Computed values

formula; symmetry; system; theory; remark; result
V2Si2O9; Cm; -; r²SCAN; -; average volume per atom 18.7 Å³/atom
CsBaScGe2O7; P21/m; -; r²SCAN; -; computed smallest direct gap 4.84 eV
CoAl3O6; P2; -; r²SCAN; -; formation energy per atom -2.79 eV atom⁻¹
SrAl2S4; Cccm; -; r²SCAN+U, at the ground state's structure; -; estimated E_CBM − E_5d for Eu²⁺ 1.08 eV
BaGaSi; P-6m2; -; r²SCAN+rVV10; -; total magnetic moment per atom 0.00 μB per atom
Ra2Rh5B4; Fmmm; -; r²SCAN; -; average volume per atom 15.6 Å³/atom
PbMn2O6; P-31m; -; r²SCAN+U; -; total magnetic moment per atom 0.00 μB per atom
AlSb:Ge (N_Ge = 10^18.5 cm⁻³, T_growth = 800 °C, anion share = 0); -; -; VASP (PBEsol); in holes, at the solubility limit; log10 of the maximum achievable doping in cm⁻³ 20.23
V2BN; Cmcm; (010) surface; r²SCAN+rVV10; -; E_surf 1.84 J m-2
Ni3RhAs8; P2/m; (110) surface; RPBE; -; "ΔE_CH3* (RPBE) 0.54 eV; DFT-RPBE adsorption energy E_ads of C 3.80 eV; RPBE adsorption energy of C relative to that of CH3 3.26 eV"
200 nm grain size Al–0.08% Y with Σ5(310) CSL boundaries; -; -; GGA-PBE; -; E_segr -1.41 eV
Rb2Si3B2O10; Fdd2; -; r²SCAN; -; total magnetic moment per atom 0.00 μB per atom
ZrF; R-3m; -; r²SCAN+rVV10; -; formation energy per atom -2.49 eV atom⁻¹
BaRh2Si2; I4/mmm; -; GGA-PBE; -; average volume per atom 20.7 Å³/atom
HfOS; P213; -; HSE; -; computed smallest direct gap 4.78 eV
Ag on Ag(100) at +2% strain, at 270 K and 0.05 ML/s; -; -; VASP (PBE); -; "activation energy for step descent 0.600 eV; log₁₀ of the surface density of islands in 1/cm² 12.43; fraction of the seed layer still exposed at 1 ML 31.4 %; fraction of atoms that exchange places with seed atoms 0.0 %"